Simulation summary

At the CAM-B3LYP level, triclinic Rb2InBiBrCl5 (P1, No. 1) shows a V/N of 38.0 Å^3/atom.
At the HSE06+D3 level, trigonal Sr2CdBr6 (P-31m, No. 162) (under an applied pressure of 1.5 GPa) shows a calculated band gap of 4.27 eV.
At the hybrid DFT (HSE06) level, tetragonal HfPtCu2 (P4/mmm, No. 123) shows a compression modulus of 151 GPa.
At the hybrid DFT (HSE06) level, monoclinic CsRbKAt3 (C2/m, No. 12) shows a ΔEf of -1.75 eV atom⁻¹.
According to DFT-PBEsol, marcasite-type FeSe2 (Pnnm) (+2% biaxial strain in the (010) plane) has a strain energy of 12.41 meV atom⁻¹ and a mean in-plane normal stress in the tension-positive convention of 6.101 GPa.
At the PBEsol+DMFT level, tetragonal Ti2WB2 (P4/mbm, No. 127) shows a largest persistent d-electron local moment in the paramagnet of 0.065 Bohr magnetons, a largest instantaneous d-electron local moment of 1.554 Bohr magnetons and an effective mass enhancement of 1.056.
According to hybrid DFT (HSE06), tetragonal MnAg2AuS4 (I-42m, No. 121) has a ΔEf of -0.09 eV atom⁻¹.
At the DFT-PBEsol level, trigonal RuCo3Ni2 (P3m1, No. 156) shows a vt (polycrystal) of 3.416 km/s and a ΘD (elastic) of 510.5 K.
At the PET-MAD-S 1.6 (machine-learned potential) level, tetragonal Sc6AgAuIn4 (I4/mmm, No. 139) shows a V/N of 21.5 Å^3/atom.
According to GFN1-xTB (tight binding), monoclinic ordered Sn0.25Si0.375Ge0.375 (Pm, No. 6) (+1% axial strain in the [001] direction) (remark: without LO-TO splitting) has a highest phonon wavenumber at q = 0 (without LO–TO splitting) of 366 cm-1.
According to DFT-PBEsol, hexagonal diamond Si (P63/mmc) (-0.5% uniaxial strain along [0001]) has a strain energy of 0.328 meV atom⁻¹ and a σ_uniaxial (tensile > 0) of -1.000 GPa.
According to LAK, tetragonal HfZr4Ag (P4/mmm, No. 123) has a calculated band gap of 0.00 eV.
According to MACE-MPA-0 (machine-learned potential), monoclinic In4NP2As (Cm, No. 8) has a compression modulus of 70 GPa.
According to DFT-PBEsol, cubic ordered LiMg0.5Zn0.5 (Fm-3m, No. 225) has a lowest zone-center optical phonon frequency (negative if imaginary) of 136.8 cm-1, a λ of 0.499 and an electron mean free path at 300 K of 9.420 nm.
According to DFT (r2SCAN), ScAlSi (Cmcm) has a unit-cell parameter a of 3.887 Å, a lattice parameter b of 9.688 Å, a unit cell dimension c of 5.476 Å, a density of 3.222 g/cm³ and an avg. NN distance rNN of 2.640 Å.
According to PBEsol+D3, trigonal CsSnSb (P3m1, No. 156) has a V/N of 38.7 Å^3/atom.
According to hybrid DFT (HSE06), orthorhombic Ge2ZrTiO8 (Imm2, No. 44) has a density of 5.465 g/cm³, an avg. NN distance rNN of 1.900 Å, a unit-cell parameter a of 6.382 Å, a lattice parameter b of 6.510 Å, a unit cell dimension c of 6.032 Å and an average distance from the Ge site to its 6 nearest neighbors of 1.915 Å.
At the DFT-PBEsol level, tetragonal RhCu (P4mm, No. 99) shows a lowest zone-center optical phonon frequency (negative if imaginary) of 85.37 cm-1, a phonon-limited in-plane resistivity ρab at 300 K of 14.17 μΩ cm, a 300 K lattice-scattering resistivity along c of 19.96 μΩ cm, a λ of 0.294 and an electron mean free path at 300 K of 5.596 nm.
According to EAM (force field), orthorhombic Mg3ZrTi2Pd6 (Immm, No. 71) has a Voigt–Reuss–Hill shear modulus of 32.44 GPa, a VRH-averaged elastic modulus E of 90.55 GPa, a maximum phonon frequency at Γ (simulation cell) of 325.6 cm-1, a formation energy referenced to the Fm-3m phases of MgZrPd2 and MgTiPd2 of -9.767 meV atom⁻¹, a Poisson's ratio (Voigt–Reuss–Hill average) of 0.396 and a polycrystalline longitudinal sound velocity of 5.149 km/s.
At the DFT-PBEsol level, monoclinic Au2Al2SSe3 (C2, No. 5) shows a V/N of 22.4 Å^3/atom.
At the mBEEF level, trigonal CMn2 (P-3m1, No. 164) shows a V/N of 10.5 Å^3/atom.
According to DFT-PBEsol, trigonal Sr3S2Te (P-3m1, No. 164) has a density of 4.266 g/cm³, an avg. NN distance rNN of 3.057 Å, a unit-cell parameter a of 4.357 Å, a unit cell dimension c of 10.76 Å and an average distance from the Sr site to its 6 nearest neighbors of 3.092 Å.
According to PET-OMat-S (machine-learned potential), rhombohedral Ge2Sn7C (R3m, No. 160) has a ΔEf of 0.36 eV atom⁻¹.
At the DFT (r2SCAN) level, tetragonal GaAl2N3 (I4/mmm, No. 139) (under biaxial strain of -2.4% in the (001) plane) (remark: without LO-TO splitting) shows a highest phonon wavenumber at q = 0 (without LO–TO splitting) of 730 cm-1.
According to PET-OMat-S (machine-learned potential), monoclinic Ba4Se3SI4 (C2, No. 5) has a ΔEf of -1.64 eV atom⁻¹.
At the DFT (r2SCAN) level, Li2HgGeTe4 (I-42m) shows a ΔEf of -0.52 eV atom⁻¹.
At the SevenNet-0 (machine-learned potential) level, tetragonal Pt8Ni2ZnHg (I4/mmm, No. 139) shows a ΔEf of -0.02 eV atom⁻¹.
According to r²SCAN+SOC, rhombohedral Rb2BaSnI6 (R3, No. 146) has a ΔEf of -1.58 eV atom⁻¹.
According to optB88-vdW, Cd3Hg2Zn3S8 (P3m1) (-3% biaxial strain in the (0001) plane, other dimensions held) has a calculated band gap of 0.58 eV.
According to r²SCAN+D3(BJ), triclinic LiS8 (P-1, No. 2) (under an applied pressure of 6 GPa) has an average DOS within approximately ±0.2 eV of the Fermi level of 0.219 states/eV per atom.
According to DFT (r2SCAN), monoclinic SrLi2GeS2Se2 (C2, No. 5) (under biaxial strain of +1% in the (001) plane) has a static k value of 9.9.
At the r²SCAN+SOC level, orthorhombic ordered Ga0.25Al0.75Sb (Pmm2, No. 25) shows a ΔEf of -0.26 eV atom⁻¹.